DFT results

When neutral Nb on the Ti site (site 1 of 2) in Nb2Ti3C5 [C2/m] (30-atom cell) is calculated with HSE, the density of states within about 0.4 eV of the Fermi level is 0.240 states/eV per atom. When Rh7Co [Fm-3m] is calculated with OFR2 (remark: not the ground state), the density of states within about 0.4 eV of the Fermi level is 1.322 states/eV per atom, the spin polarisation near the Fermi level is -1.07 % and the largest spin moment on one atom is 2.065 μB. As measured, Fe5Si3 (P63/mcm) has an ordered moment of 1.05 μB (Mn5Si3 type, for Fe, one of two inequivalent Fe sites). We ran GGA-PBEsol on Fe5Si3 [P63/mcm] and found that its density of states within about 0.4 eV of the Fermi level is 0.917 states/eV per atom, its spin polarisation near the Fermi level is -30.73 % and its largest spin moment on one atom is 1.695 μB. When W-site Ti in TaW2 [I4/mmm] (1 in 18) is calculated with r²SCAN, the density of states within about 0.4 eV of the Fermi level is 0.585 states/eV per atom. We ran HSE12s on neutral Sb on the Ir site (site 3 of 3) in Sr2Ir4SnSb3 [P-4m2] (30-atom cell) and found that its density of states within about 0.4 eV of the Fermi level is 0.416 states/eV per atom. When Cu-site Pd in Nb5Cu4Si4 [I4/m] (1 in 12) is calculated with r²SCAN, the density of states within about 0.4 eV of the Fermi level is 0.338 states/eV per atom. We ran rev-vdW-DF2 on neutral Ti on the Mo site in Ti3MoAl2 [P-3m1] (54-atom cell) and found that its density of states within about 0.4 eV of the Fermi level is 0.683 states/eV per atom. When CaY2ZrP4 [P2/m] is calculated with HSE, the density of states within about 0.4 eV of the Fermi level is 0.097 states/eV per atom. When S-site Bi (site 7 of 7) in W3SnS7Se [P3m1] (1 in 21) is calculated with HSE, the density of states within about 0.4 eV of the Fermi level is 0.144 states/eV per atom. When a neutral Sr-on-La antisite in SrLa2Ni9 [R-3m] (36-atom cell) is calculated with HSE, the density of states within about 0.4 eV of the Fermi level is 0.298 states/eV per atom, the spin polarisation near the Fermi level is 17.53 % and the largest spin moment on one atom is 0.671 μB. When Ga-site Si in Sr3Ir4Ga4 [I-42m] (1 in 12) is calculated with GGA-PBEsol, the density of states within about 0.4 eV of the Fermi level is 0.548 states/eV per atom. We ran GGA-PBEsol on Mg-site Mn (next to 12 Mg) in Mg14CuBi [P-6m2] (1 in 28) and found that its density of states within about 0.4 eV of the Fermi level is 0.449 states/eV per atom, its spin polarisation near the Fermi level is -10.56 %, its net spin moment of the cell is 3.106 μB and its largest spin moment on one atom is 3.681 μB. We ran r²SCAN+D3(BJ) on a neutral O interstitial in RuRh3Al4 [Pmmm] (32-atom cell) and found that its density of states within about 0.4 eV of the Fermi level is 0.249 states/eV per atom. When neutral interstitial Y in Y8CN3 [R-3m] (48-atom cell) is calculated with r²SCAN, the density of states within about 0.4 eV of the Fermi level is 0.636 states/eV per atom. We ran optPBE-vdW on In-site Pb in HfPd2In [P4/mmm] (under +1.6% of biaxial strain in the (001) plane (on the ordered crystal's own axes), 1 in 8) and found that its density of states within about 0.4 eV of the Fermi level is 0.514 states/eV per atom. When Sn-site Pb in Sr2Pt4Ga3Sn [P-4m2] (1 in 4) is calculated with r²SCAN+SOC, the density of states within about 0.4 eV of the Fermi level is 0.469 states/eV per atom. When Mg12Zn2InGa3 [P-6] is calculated with GGA-PBEsol, the density of states within about 0.4 eV of the Fermi level is 0.388 states/eV per atom and the energy of mixing from Mg6ZnGa2 and Mg6ZnIn2 in the P-62m structure is 1.137 meV/atom. We ran TM on Cr2GaC MAX phase [P63/mmc] and found that its density of states within about 0.4 eV of the Fermi level is 0.893 states/eV per atom. When NbPd5Ag2 [I4/mmm] is calculated with HSE, the density of states within about 0.4 eV of the Fermi level is 0.337 states/eV per atom. We ran HSE12s on Sn4Si4C3Ge5 [P1] and found that its density of states within about 0.4 eV of the Fermi level is 0.060 states/eV per atom. We ran HISS on a neutral V-on-Nb antisite in NbVMo2 [Fm-3m] (32-atom cell) and found that its density of states within about 0.4 eV of the Fermi level is 0.618 states/eV per atom. We ran GGA-PBEsol on Pb substituting for Ge (4-fold site) in Sr2Au4Ge3As [C222] (1 in 9) and found that its density of states within about 0.4 eV of the Fermi level is 0.372 states/eV per atom. When Ti3GaN [R-3m] is calculated with vdW-DF-cx, the density of states within about 0.4 eV of the Fermi level is 1.043 states/eV per atom. When NaBa3N [P63/mmc] is calculated with r²SCAN, the density of states within about 0.4 eV of the Fermi level is 0.716 states/eV per atom. When Al-site In (4-fold site) in CaPtAl4 [P21/m] (1 in 16) is calculated with r²SCAN+SOC, the density of states within about 0.4 eV of the Fermi level is 0.301 states/eV per atom. We ran rVV10 on a neutral Te-on-Se antisite (site 1 of 3) in Pt3SSe3Te2 [Cm] (27-atom cell) and found that its density of states within about 0.4 eV of the Fermi level is 0.315 states/eV per atom. We ran r²SCAN on neutral Al on the Ti site (6-fold site) in Hf2Ti3Al2C3 [R-3m] (40-atom cell) and found that its density of states within about 0.4 eV of the Fermi level is 0.291 states/eV per atom. We ran GGA-PBEsol on cubic perovskite BaMoO3 and found that its density of states within about 0.4 eV of the Fermi level is 0.388 states/eV per atom. When Y-site La (13-fold site) in Y4Rh3Au [P4/mmm] (1 in 16) is calculated with r²SCAN, the density of states within about 0.4 eV of the Fermi level is 0.537 states/eV per atom. We ran HSE on neutral Sc on the Ga site (4-fold site) in Sr2ScAu4Ga3 [P-4m2] (30-atom cell) and found that its density of states within about 0.4 eV of the Fermi level is 0.480 states/eV per atom. When neutral Te on the Se site (site 4 of 6) in ordered Zr0.5Ti0.5Se1.5Te0.5 [Pm] (24-atom cell) is calculated with r²SCAN+SOC, the density of states within about 0.4 eV of the Fermi level is 0.306 states/eV per atom. We ran MS-PBEl on Ti-site Mo (site 1 of 5) in Ti5Ga11 [P4mm] (20% Mo) and found that its density of states within about 0.4 eV of the Fermi level is 0.427 states/eV per atom, its spin polarisation near the Fermi level is 7.72 %, its net spin moment of the cell is 0.834 μB and its largest spin moment on one atom is 0.793 μB.